Calculated properties

1. BBeTh [No. 187]: PBE crystallographic density Dx 9.09 g cm⁻³, formation energy with respect to competing phases 113 meV per atom, E_coh 5.62 eV per atom, DOS(EF) 0.77 per eV per atom
2. CdIn2Se4 [No. 121]: r2SCAN+rVV10 crystallographic density Dx 5.50 g cm⁻³, formation energy with respect to competing phases -23 meV per atom, E_coh 3.20 eV per atom [experimental value: CdIn2Se4 (P-42m): density = 5.54 g/cm³ (direct experimental density, not x-ray)]
3. Cs2PdICl5 [I4mm]: r2SCAN+rVV10 crystallographic density Dx 4.09 g cm⁻³, formation energy with respect to competing phases 23 meV per atom, E_coh 2.98 eV per atom
4. Ba3Ge2Hf3S11 [No. 2]: r2SCAN+rVV10 crystallographic density Dx 5.19 g cm⁻³, E_coh 5.32 eV per atom
5. AlC2Ti2V [No. 194]: r²SCAN crystallographic density Dx 4.53 g cm⁻³, formation energy with respect to competing phases 31 meV per atom, E_coh 6.25 eV per atom, DOS(EF) 0.36 per eV per atom
6. AgCs2Rb3Sb2 [No. 166]: r2SCAN+rVV10 crystallographic density Dx 4.34 g cm⁻³, formation energy with respect to competing phases -2 meV per atom, E_coh 2.14 eV per atom
7. SnGeO3 [R-3]: r²SCAN crystallographic density Dx 5.15 g cm⁻³, formation energy with respect to competing phases 1 meV per atom, E_coh 4.80 eV per atom
8. Sn5Sr [No. 191]: r²SCAN crystallographic density Dx 6.56 g cm⁻³, formation energy with respect to competing phases 98 meV per atom, E_coh 3.22 eV per atom, DOS(EF) 0.46 per eV per atom